- NbS2 [R-3m, rhombohedral], (0001)-plane biaxial strain: +2.4%, cell clamped out of plane: HSE06+D3(BJ) density of states N(E) averaged over approximately EF ± 0.2 eV 0.587 states/eV per atom, average vF 4.872 10⁵ m/s
- tetragonal Pt2Si: DFT (PBEsol) density of states N(E) averaged over approximately EF ± 0.2 eV 0.249 states/eV per atom, average vF 10.54 10⁵ m/s
- TaMn4Au [F-43m]: DFT-LDA calculated bandgap energy 0.00 eV
- VCr2Mn3 [P4/mmm, tetragonal], applied [001]–[110] shear of +3.38%: SCAN density of states N(E) averaged over approximately EF ± 0.2 eV 1.186 states/eV per atom
- SrZrO3 [Cmcm], at 5 GPa: HSE06 hybrid DFT calculated minimum direct band gap 5.197 eV
- KGdSSe [R3m, rhombohedral]: MACE-MPA-0 (machine-learned potential) compression modulus 35 GPa
- MnPdN2 [I-42d], on the lattice of MnNiN2: r2SCAN meta-GGA density of states N(E) averaged over approximately EF ± 0.2 eV 0.569 states/eV per atom
- IrMn3Ag2 [Pm], -2% biaxial strain in the (001) plane: DFT (PBEsol) density of states N(E) averaged over approximately EF ± 0.2 eV 0.681 states/eV per atom, spin polarization ratio near the Fermi energy -5.79 %, maximum atom-resolved spin moment 3.612 Bohr magnetons, strain energy per atom 5.733 meV atom⁻¹, average in-plane stress (tensile positive) -3.001 GPa